First-principles data

Ni<sub>3</sub>In<sub>2</sub>Bi [P-6m2], neutral Bi-on-Ni antisite defect (BiNi), supercell size: 36 atoms, reference: pure elements by N12 (remark: doubtful: it includes the strain energy of another functional's geometry) => formation enthalpy 3.1 eV
HfTaFe<sub>4</sub> [P-3m1], neutral Fe monovacancy (VFe) (site 3 of 3), supercell size: 36 atoms, reference: pure elements by PBEsol (remark: doubtful) => formation enthalpy 2.7 eV
Sc<sub>2</sub>GaAl<sub>5</sub>N<sub>8</sub> [Cm], neutral Al monovacancy (VAl) (site 2 of 4), supercell size: 64 atoms, reference: pure elements by HSE06 => formation enthalpy 9.9 eV
Ag<sub>2</sub>AuVS<sub>4</sub> [I-42m], neutral vanadium-on-Au antisite defect, supercell size: 32 atoms, reference: pure elements by LDA (remark: doubtful: it includes the strain energy of another functional's geometry) => formation enthalpy -0.9 eV
SrLu<sub>2</sub>O<sub>4</sub> (strontium lutetium oxide) [Cmcm], neutral Lu-on-Sr antisite defect (LuSr), supercell size: 28 atoms, reference: pure elements by PBEsol+D3(BJ) (remark: doubtful: it includes the strain energy of another functional's geometry) => formation enthalpy 0.8 eV
Hf<sub>5</sub>IrNi<sub>2</sub> [Fmmm], neutral interstitial B atom (B<sub>i</sub>), supercell size: 32 atoms, reference: pure elements by vdW-DF2 (remark: doubtful: it includes the strain energy of another functional's geometry) => formation enthalpy 0.9 eV
B2 CaPd, neutral interstitial O atom (O<sub>i</sub>), Ca-rich environment, 32 atoms per supercell by PBEsol => formation enthalpy -3.7 eV
ZrBr<sub>2</sub>I<sub>2</sub> [P-1], neutral Zr monovacancy (VZr), supercell size: 30 atoms, reference: pure elements by HSE06+D3(BJ) (remark: doubtful: it includes the strain energy of another functional's geometry) => formation enthalpy 8.0 eV
Pd<sub>2</sub>AgS<sub>3</sub> [P-3m1], neutral Pd monovacancy (VPd) (6-fold site), supercell size: 36 atoms, reference: pure elements by MACE-MPA-0+D3(BJ) (machine-learned potential) => formation enthalpy 2.3 eV
W<sub>3</sub>Mo<sub>4</sub> [I4/mmm], neutral Mo monovacancy (VMo) (site 2 of 2), Mo-rich environment, 35 atoms per supercell by BLYP (remark: doubtful: it includes the strain energy of another functional's geometry) => formation enthalpy 1.8 eV
Ga<sub>3</sub>Al<sub>3</sub>As<sub>5</sub>Sb [Pm], neutral As monovacancy (VAs) (site 2 of 5), supercell size: 24 atoms, reference: pure elements by PBEsol => formation enthalpy 2.9 eV
CaMg<sub>14</sub>Zr [P-6m2], neutral Ca-on-Mg antisite defect (CaMg) (next to 2 Ca and 10 Mg), supercell size: 32 atoms, reference: pure elements by rSCAN (remark: doubtful: it includes the strain energy of another functional's geometry) => formation enthalpy 0.5 eV
MgAu5As [P4/mmm], neutral As vacancy, 28-atom cell, from the pure elements by PBEsol (remark: doubtful) => formation enthalpy 0.4 eV
Ga<sub>3</sub>AlP<sub>3</sub>As [Pmm2], neutral Al monovacancy (VAl) (next to 2 As and 2 P), supercell size: 32 atoms, reference: pure elements by r²SCAN+D3(BJ)-ATM => formation enthalpy 4.8 eV
HfSn<sub>2</sub>SiO<sub>8</sub> [I-4m2], neutral Hf monovacancy (VHf), supercell size: 48 atoms, reference: pure elements by MACE-MPA-0 (machine-learned potential) => formation enthalpy 15.8 eV
MnBi<sub>2</sub>Se<sub>4</sub> [I4<sub>1</sub>/amd], neutral interstitial H atom (H<sub>i</sub>), supercell size: 28 atoms, reference: pure elements by PBEsol => formation enthalpy 0.6 eV
cubic CsFeF<sub>3</sub>, neutral interstitial H atom (H<sub>i</sub>), supercell size: 35 atoms, reference: pure elements by r²SCAN+rVV10 (remark: doubtful: it includes the strain energy of another functional's geometry) => formation enthalpy 2.4 eV
NbAuAl<sub>2</sub> [P4/mmm], neutral Al-on-Nb antisite defect (AlNb), supercell size: 32 atoms, reference: pure elements by SevenNet-0 (machine-learned potential) => formation enthalpy 1.1 eV
Ti<sub>2</sub>Ir<sub>6</sub>B [P4/mmm], neutral Ir-on-Ti antisite defect (IrTi), supercell size: 36 atoms, reference: pure elements by HSE06 (remark: doubtful: it includes the strain energy of another functional's geometry) => formation enthalpy 5.6 eV
Hf<sub>2</sub>VPtN [P4/mmm], neutral Pt monovacancy (v<sub>Pt</sub>), supercell size: 30 atoms, reference: pure elements by PBEsol (remark: doubtful) => formation enthalpy 4.3 eV
Mn<sub>3</sub>FeNi<sub>12</sub> [Cmmm], neutral interstitial H atom (H<sub>i</sub>), supercell size: 32 atoms, reference: pure elements by r²SCAN+rVV10 (remark: doubtful: it includes the strain energy of another functional's geometry) => formation enthalpy 0.0 eV
Zr<sub>2</sub>TiSiO<sub>8</sub> [Cmm2], neutral Zr monovacancy (VZr) (site 2 of 2), supercell size: 48 atoms, reference: pure elements by PBEsol => formation enthalpy 14.5 eV
CuGa5Te8 [C2], neutral Te vacancy (site 3 of 4), 42-atom cell, from the pure elements by PBEsol => formation enthalpy 1.7 eV
In3Ga2As2Sb3 [Imm2], neutral Ga vacancy (site 1 of 2), 30-atom cell, from the pure elements by rev-vdW-DF2 (remark: doubtful: it includes the strain energy of another functional's geometry) => formation enthalpy 2.1 eV